crystal  symmetry  case  functional  remark  result
Rh (elemental rhodium)  Fm-3m  Rh-site Bi impurity at the edge dislocation (b = 1/2⟨110⟩), Burgers vector 1/2⟨110⟩, line along ⟨112⟩, glide plane (111), one defect per 9.3 Å of line  RPBE on PBEsol geometries  the same calculation in r2SCAN missed its lab check in other metals  binding energy to the dislocation (positive if they attract) 0.95 eV
SiC  F-43m  Sc on Si's site at the C core of the 90° Shockley partial, Burgers vector 1/6⟨112⟩, line along ⟨110⟩, glide plane (111), core structure: glide set, with the double-period reconstruction, one defect per 12.3 Å of line  r²SCAN  this method missed its lab check in Si  binding energy to the dislocation (positive if they attract, Fermi level at mid-gap, charge 0 at the core and -1 in the bulk) 1.49 eV; binding energy to the dislocation (positive if they attract, charge 0) 2.04 eV; binding energy to the dislocation (positive if they attract, charge -1) 1.44 eV
Si (elemental silicon)  Fd-3m  interstitial Ar at the perfect screw dislocation, Burgers vector 1/2⟨110⟩, line along ⟨110⟩, core structure: glide set, reconstructed with a double period, one defect per 15.4 Å of line  r²SCAN  this method missed its lab check; the core shifts or is rebuilt, so it depends on the defects' spacing  binding energy to the dislocation (positive if they attract, charge 0) 5.41 eV
Au (gold)  Fm-3m  Au-site Ni impurity at the edge dislocation (b = 1/2⟨110⟩), Burgers vector 1/2⟨110⟩, line along ⟨112⟩, glide plane (111), one defect per 10.0 Å of line  RPBE on PBEsol geometries  the same calculation in r2SCAN missed its lab check in other metals  binding energy to the dislocation (positive if they attract) 0.08 eV
Pt (platinum)  Fm-3m  Pt-site Ar impurity at the 60° dislocation (b = 1/2⟨110⟩), Burgers vector 1/2⟨110⟩, line along ⟨110⟩, glide plane (111), one defect per 8.3 Å of line  GGA-PBEsol  the same calculation in r2SCAN missed its lab check in other metals  binding energy to the dislocation (positive if they attract) 1.31 eV
Ta  Im-3m  Ag on Ta's site at the ⟨100⟩ edge dislocation, Burgers vector ⟨100⟩, line along ⟨011⟩, glide plane (011), one defect per 9.3 Å of line  GGA-PBEsol  the same calculation in r2SCAN missed its lab check  binding energy to the dislocation (positive if they attract) 0.62 eV
ZnSe (zinc monoselenide)  F-43m  Cu_Zn at the perfect screw dislocation, Burgers vector 1/2⟨110⟩, line along ⟨110⟩, lowest core structure found, one defect per 16.0 Å of line  HSE06 on r²SCAN geometries  the same calculation in r2SCAN missed its lab check in Si  binding energy to the dislocation (positive if they attract, Fermi level 0.13 eV above the valence band) 0.93 eV; binding energy to the dislocation (positive if they attract, Fermi level 2.31 eV above the valence band) 0.27 eV
AlN (aluminium nitride)  P63mc  cobalt on the aluminum sublattice at a threading edge dislocation with b = 1/3⟨11-20⟩, Burgers vector 1/3⟨11-20⟩, line along [0001], glide plane (1-100), core structure: 4 ring, one defect per 10.0 Å of line  r²SCAN  this method missed its lab check in Si; the clean core has a lower form, which was corrected for  binding energy to the dislocation (positive if they attract, charge -1) 1.32 eV; binding energy to the dislocation (positive if they attract, charge +1) 1.51 eV; binding energy to the dislocation (positive if they attract, charge 0) 1.35 eV
Ge (germanium)  Fd-3m  substitutional N on the Ge site at the 30° Shockley partial dislocation, Burgers vector 1/6⟨112⟩, line along ⟨110⟩, glide plane (111), core structure: glide set, with its core atoms paired along the line, one defect per 16.1 Å of line  r²SCAN  this method missed its lab check in Si; the core shifts or is rebuilt, so it depends on the defects' spacing  binding energy to the dislocation (positive if they attract, Fermi level 0.09 eV above the valence band) 1.04 eV; binding energy to the dislocation (positive if they attract, Fermi level 0.23 eV above the valence band) 1.18 eV
BN (boron nitride)  F-43m  Si_B at the perfect screw dislocation, Burgers vector 1/2⟨110⟩, line along ⟨110⟩, lowest core structure found, one defect per 10.2 Å of line  HSE06 on r²SCAN geometries  the same calculation in r2SCAN missed its lab check in Si  binding energy to the dislocation (positive if they attract, Fermi level 1.71 eV above the valence band) 1.01 eV; binding energy to the dislocation (positive if they attract, Fermi level 4.51 eV above the valence band) 2.83 eV
GaP  F-43m  As on Ga's site at the P core of the perfect 60° dislocation, Burgers vector 1/2⟨110⟩, line along ⟨110⟩, glide plane (111), core structure: glide set, with a 5/7 ring and a single period, one defect per 15.4 Å of line  r²SCAN  this method missed its lab check in Si  binding energy to the dislocation (positive if they attract, Fermi level at mid-gap, charge 0 at the core and +1 in the bulk) 1.23 eV; binding energy to the dislocation (positive if they attract, charge +2) 1.36 eV; binding energy to the dislocation (positive if they attract, charge +1) 0.83 eV; binding energy to the dislocation (positive if they attract, charge 0) 1.17 eV
ZnO  P63mc  Hg on Zn's site at the threading screw (c-type) dislocation, Burgers vector [0001], line along [0001], lowest core structure found, one defect per 10.4 Å of line  HSE06 on r²SCAN geometries  the same calculation in r2SCAN missed its lab check in Si  binding energy to the dislocation (positive if they attract, Fermi level 0.39 eV above the valence band) 1.53 eV; binding energy to the dislocation (positive if they attract, Fermi level 2.42 eV above the valence band) 1.23 eV
W  Im-3m  S on W's site at the 1/2⟨111⟩ 71° mixed dislocation, Burgers vector 1/2⟨111⟩, line along ⟨111⟩, glide plane (110), one defect per 8.2 Å of line  r²SCAN on PBEsol geometries  this method missed its lab check  binding energy to the dislocation (positive if they attract) 2.40 eV
GaAs (gallium monoarsenide)  F-43m  Zn_i at the Ga core of the Lomer edge dislocation, Burgers vector 1/2⟨110⟩, line along ⟨110⟩, glide plane (001), core structure: 5/7 ring, one defect per 16.0 Å of line  r²SCAN  this method missed its lab check in Si; may be much too strong, as the cell's other dislocations add to the shear; the clean dislocation would itself be charged; includes the potential of a charged line, which depends on the cell; the crystal between the cell's cores is strongly sheared  binding energy to the dislocation (positive if they attract, charge +2) 1.42 eV
Nb (columbium)  Im-3m  antimony replacing niobium at the pure screw (1/2)⟨111⟩ dislocation, Burgers vector 1/2⟨111⟩, line along ⟨111⟩, one defect per 8.5 Å of line  RPBE on PBEsol geometries  the same calculation in r2SCAN missed its lab check in other metals; only the best place tried, as it's hardly bound or is repelled  binding energy to the dislocation (positive if they attract) 0.04 eV
AlAs (aluminium arsenide)  F-43m  Fe_Al substitutional defect at a 30° Shockley partial with As core, Burgers vector 1/6⟨112⟩, line along ⟨110⟩, glide plane (111), core structure: glide set, with its core atoms paired along the line, one defect per 16.1 Å of line  r²SCAN  this method missed its lab check in Si; includes the potential of a charged line, which depends on the cell  binding energy to the dislocation (positive if they attract, Fermi level 0.69 eV above the valence band) 0.34 eV; binding energy to the dislocation (positive if they attract, Fermi level 1.05 eV above the valence band) 0.64 eV